PET-OMAD-S (machine-learned potential) gives the InAlGa₂S₆(010) surface [Cm, No. 8] (5.5 Å slab) a γ_surf of 0.3 J m-2.
DFT (PBEsol) predicts that the Cu₂ZrP₂(0001) surface [P3̄m1, No. 164] (6.1 Å slab) has a γ_surf of 0.8 J m-2.
PET-MAD-S 1.6 (machine-learned potential) predicts that the (001) surface of AgCuF4 [P21/c] (11.4 Å film) has a γ_surf of 0.2 J m-2.
MACE-MPA-0 (machine-learned potential) gives the TiNbMo₂(010) surface [Imm2, No. 44] (4.4 Å slab) a γ_surf of 2.2 J m-2.
DFT (PBEsol) gives the CdZnS₂(112̄0) surface [R3m, No. 160] (6.0 Å slab) (remark: doubtful: it includes the strain energy of another functional's geometry) a γ_surf of 0.4 J m-2.
optB86b-vdW predicts that the AgSn₂(111) surface [Fm3̄m, No. 225] (3.9 Å slab) (remark: doubtful: it includes the strain energy of another functional's geometry) has a γ_surf of 0.6 J m-2.
rigid-ion Morse (force field) predicts that the GeSiO₄(110) surface [I4₁md, No. 109] (6.5 Å slab) has a γ_surf of 1.9 J m-2.
DFT (PBE) gives the Hf₂RuNi(110) surface [P4/mmm, No. 123] (4.5 Å slab) a γ_surf of 1.7 J m-2.
PET-MAD-S 1.6 (machine-learned potential) predicts that the (101) surface of PtS [P42/mmc] (9.2 Å film) has a γ_surf of 1.1 J m-2.
DFT (PBEsol) predicts that the hexagonal NbSi₂(0001) surface (8.8 Å slab) has a γ_surf of 2.5 J m-2.
MACE-MPA-0 (machine-learned potential) predicts that the (110) surface of MnFe [P4/mmm] (10.3 Å film) has a γ_surf of 2.8 J m-2.
r2SCAN+rVV10 gives the CdHgS₂(112̄0) surface [P3m1, No. 156] (8.3 Å slab) (remark: doubtful: it includes the strain energy of another functional's geometry) a γ_surf of 0.4 J m-2.
DFT (r2SCAN) gives the (100) surface of Cd2SeTe [P4/nmm] (6.3 Å film) a γ_surf of 0.5 J m-2.
SevenNet-l3i5 (machine-learned potential) gives the (11-20) surface of delafossite AgAlO2 [R-3m] (4.3 Å film) a γ_surf of 1.2 J m-2.
SevenNet-l3i5+D3(BJ) (machine-learned potential) predicts that the AgAsO₂(001) surface [C2, No. 5] (18.9 Å slab) has a γ_surf of 0.5 J m-2.
DFT (PBEsol) gives the Sc₂GaN₃(101̄0) surface [P3̄m1, No. 164] (5.4 Å slab) a γ_surf of 2.1 J m-2.